Computed values

| compound | symmetry | system | method | remark | result |
|---|---|---|---|---|---|
| Cu2ZrCl6 | R-3 | - | r2SCAN+D3(BJ) | - | lowest Γ-point phonon frequency excluding acoustic modes (imaginary reported as negative) 51.30 1/cm |
| ScNi4Cu | F-43m | - | LDA | - | heat of formation -0.33 eV atom⁻¹ |
| SrPdSb | P-6m2 | - | SCAN | - | heat of formation -1.04 eV atom⁻¹ |
| Ta5Cr | C2/m | -2% uniaxial strain along [001] | r2SCAN+rVV10 | - | D(E) averaged from about 0.2 eV below to about 0.2 eV above EF 1.148 states/eV per atom; E_strain 4.111 meV atom⁻¹; σ_uniaxial (tensile > 0) -3.830 GPa |
| In2Ga2S3Se | R3m | - | HLE16 | - | calculated minimum direct energy gap 1.548 eV |
| B8 BaO | - | started as P63/mmc | PBEsol+D3(BJ) | - | E − E_rocksalt -1.97 meV atom⁻¹ |
| BSi2P | I-42d | at 4 GPa | r2SCAN | - | lowest Γ-point phonon frequency excluding acoustic modes (imaginary reported as negative) 213.8 1/cm |
| Lu4CS3 | I4/mmm | - | optB86b-vdW | - | heat of formation -1.73 eV atom⁻¹ |
| Nb3VC2Si2 | Pm | - | PBEsol | - | heat of formation -0.55 eV atom⁻¹ |
| TaNbAs4 | Cm | - | MACE-MPA-0 (machine-learned potential) | without LO-TO splitting | maximum zone-center phonon frequency (no LO-TO splitting) 260 1/cm |
| BaCaZn2Ge2 | P-3m1 | - | AM05 | - | volume 23.7 Å³/atom |
| La3CoSn | Pm-3m | -0.8% biaxial strain in the (111) plane | HISS+SOC | - | volume 29.1 Å³/atom |